Calculated properties

bare (100) surface of MgO, etch step CF3I(g) → CF3 (on 2 Mg and 1 O) + I (on 2 Mg) (CF3I breaking its C-I bond), simulation box with 1.41 nm² in-plane area | rev-vdW-DF2//r²SCAN+rVV10 (remark: not checked against measurements) | reactant adsorption energy (negative if bound): -0.33 eV | E(product) − E(separated reactants): -1.27 eV